{"compound": "Pt₂TlS₃", "space_group": "P3̄m1", "system": "Cd_Tl, on 1 of 6 sublattice sites", "method": "hybrid DFT (HSE06)", "calculated largest gap near E_F [eV]": 0.587, "calculated energy of the lowest unoccupied state relative to the highest occupied state [eV]": 0.395, "M_tot per cell [μB]": 1, "maximum local spin moment [μB]": 0.159}
{"compound": "Si₇C", "space_group": "P4̄3m", "system": "neutral C_Si (next to 4 Si), 32 atoms/cell", "method": "GFN1-xTB (tight binding)", "electronic DOS in a window of about ±0.4 eV centered on the Fermi energy [states/eV per atom]": 0.167}
{"compound": "Ge₇Si", "space_group": "R3", "system": "As_Si, on 1 of 4 sublattice sites", "method": "DFT-PBEsol", "lattice parameter along the a axis [Å]": 9.777, "c-axis lattice parameter [Å]": 6.013, "average distance from the dopant site to its 4 nearest neighbors [Å]": 2.524, "ΔV/V (per-atom volumes) [%]": 0.879}
{"compound": "rutile stannic oxide", "system": "neutral Fᵢ, 24 atoms/cell", "method": "DFT-PBE", "largest atomic shift in the host crystal [Å]": 0.363}
{"compound": "TaNbN", "space_group": "P31m", "system": "C_N (site 1 of 2), on 1 of 9 sublattice sites", "method": "DFT (r2SCAN)", "substitution energy E_sub [eV]": 1.00}
{"compound": "YScB₄", "space_group": "Pmmm", "method": "MACE-MPA-0 (machine-learned potential)", "average volume per atom [A^3/atom]": 10.9}
{"compound": "Co₂Pd(112̄0) surface", "space_group": "P3̄m1", "system": "film thickness 6.6 Å", "method": "DFT (LDA)", "total magnetic moment per atom [μB per atom]": 1.30}
{"compound": "MoCo₂", "space_group": "Fd3̄m", "method": "DFT-PBE", "average volume per atom [A^3/atom]": 12.1}
{"compound": "In₄GaAsPSb₃", "space_group": "Cm", "method": "PBE+D3", "ΔE_mix vs. Cm In₄GaAs₂Sb₃ and Cm In₄GaP₂Sb₃ [meV atom⁻¹]": 0.166}
{"compound": "ZrNbCN(112̄0) surface", "space_group": "R3m", "system": "film thickness 6.4 Å", "method": "DFT-PBEsol", "remark": "doubtful", "electronic DOS in a window of about ±0.2 eV centered on the Fermi energy [states/eV per atom]": 0.429}
{"compound": "strontium diiodide (SrI₂)", "space_group": "Pnma", "system": "(100) facet, film thickness 18.9 Å", "method": "PBE+D3", "CBM depth below vacuum [eV]": 2.43}
{"compound": "MnCoP", "space_group": "Pnma", "system": "(010) surface, 6.8 Å film", "method": "PW91", "total magnetic moment per atom [μB per atom]": 0.95}
{"compound": "stishovite (SiO2)", "space_group": "P42/mnm", "system": "(100) surface, 6.3 Å film", "method": "HSE06@PBE", "VBM depth below vacuum [eV]": 10.09, "expt.": "SiO2 (amorphous): ionisation energy 9.4 eV"}
{"compound": "CdGa₄As₄S(112̄0) surface", "space_group": "R3m", "system": "film thickness 8.0 Å", "method": "DFT (r2SCAN)", "calculated bandgap [eV]": 1.60}
{"compound": "Al₄SiO₈(001) surface", "space_group": "C2/m", "system": "film thickness 14.8 Å", "method": "DFT-PBEsol", "CBM depth below vacuum [eV]": 3.95}
{"compound": "In3Al2GaP3As3", "space_group": "P31m", "method": "PET-OMat-S (machine-learned potential)", "enthalpy of formation [eV atom⁻¹]": -0.31}
{"compound": "ThCu₂H₂", "space_group": "P6/mmm", "system": "neutral V_Th, 30 atoms/cell", "method": "r2SCAN+SOC", "electronic DOS in a window of about ±0.4 eV centered on the Fermi energy [states/eV per atom]": 0.374}
{"compound": "CuAl₆(100) surface", "space_group": "C2/m", "system": "film thickness 13.3 Å", "method": "PBE+D2", "remark": "doubtful", "electronic DOS in a window of about ±0.2 eV centered on the Fermi energy [states/eV per atom]": 0.413}
{"compound": "Cd₃MgZn₂O₆(101̄0) surface", "space_group": "P31m", "system": "film thickness 5.1 Å", "method": "DFT (r2SCAN)", "surface energy γ [J m⁻²]": 0.91}
{"compound": "CdHgSSe(112̄0) surface", "space_group": "R3m", "system": "film thickness 4.2 Å", "method": "HSEsol", "CBM depth below vacuum [eV]": 3.68}
{"compound": "TiSnS₄", "space_group": "P3̄m1", "system": "As_S (next to 3 Ti), -1.2% (0001) epitaxial strain, dopant fraction 1/16", "method": "PBE+D3(BJ)", "lattice parameter along the a axis [Å]": 3.488, "c-axis lattice parameter [Å]": 11.22, "average distance from the dopant site to its 3 nearest neighbors [Å]": 2.579, "ΔV/V (per-atom volumes) [%]": -1.891}
{"compound": "Ge₃SiO₈", "space_group": "C2/m", "system": "neutral V_Si, 48 atoms/cell", "method": "hybrid DFT (HSE06)", "calculated largest gap near E_F [eV]": 2.679, "calculated energy of the lowest unoccupied state relative to the highest occupied state [eV]": 1.586, "M_tot per cell [μB]": 4, "maximum local spin moment [μB]": 0.717}
{"compound": "rutile VO2", "space_group": "P42/mnm", "system": "(100) surface, 6.8 Å film", "method": "DFT-PBEsol", "mean nearest-neighbor separation [Å]": 1.826, "geometric slab thickness excluding atomic radii [Å]": 6.482, "smallest interatomic separation [Å]": 1.775}
{"compound": "WCoAl(0001) surface", "space_group": "P3₁12", "system": "film thickness 4.3 Å", "method": "PET-MAD-S 1.6 (machine-learned potential)", "surface energy γ [J m⁻²]": 1.95}
{"compound": "WMoS2Se2", "space_group": "P3m1", "system": "neutral S-on-Se antisite (site 3 of 4), 36-atom cell", "method": "r2SCAN+D3(BJ)", "average outward displacement of the defect's nearest neighbors [Å]": -0.033, "largest atomic shift in the host crystal [Å]": 0.034}
{"compound": "NiAgCu₂(100) surface", "space_group": "I4̄m2", "system": "film thickness 3.7 Å", "method": "DFT (LDA)", "remark": "doubtful: it includes the strain energy of another functional's geometry", "surface energy γ [J m⁻²]": 1.80}
{"compound": "platinum digermanide (PtGe₂)", "space_group": "Pnnm", "system": "(010) facet, film thickness 12.4 Å", "method": "DFT (r2SCAN)", "WF [eV]": 4.67}
{"compound": "SnGe₇", "space_group": "Amm2", "system": "neutral Sn_Ge (site 5 of 5), 32-site supercell, μ_Sn at the Sn-rich limit", "method": "SevenNet-l3i5 (machine-learned potential)", "ΔE_f [eV]": 0.07}
{"compound": "GaAlO3", "space_group": "R3m", "system": "sheet, 3 layers", "method": "rev-vdW-DF2", "cleaving energy [J m⁻²]": 1.03}
{"compound": "AlTaO4", "space_group": "C2/m", "system": "(100) surface, 11.6 Å film", "method": "SevenNet-0 (machine-learned potential)", "surface energy γ [J m⁻²]": 1.33}
{"compound": "Bi5SbSeTe8", "space_group": "Cm", "system": "sheet, 2 layers", "method": "PBE+D3(BJ)", "cleaving energy [J m⁻²]": 0.45}
{"compound": "Zn5HgS6", "space_group": "Pm", "method": "DFT-PBEsol", "m_e* [mₑ]": 0.14}